Compound  Space group  Method  Optical transmission window width above the lowest-energy plasmon [eV]  Hyperbolic window width ΔE [eV]  Chroma in the L*a*b* color space  L* colour parameter  a* (CIE 1976 L*a*b*)  Color coordinate b*
tetragonal Lu2SbO2  I4/mmm  r2SCAN+rVV10  0.67  2.00  54  72  18  51
tetragonal Sc3Ti2N5  I4/mmm  DFT-r2SCAN  0.13  0.00  10  50  -4  -9
Na2Li4Au3In3  I-4m2  DFT-r2SCAN  0.00  0.00  48  92  -12  46
rhombohedral Hf4TiN5  R-3m  r2SCAN+rVV10  0.00  0.00  9  95  -2  9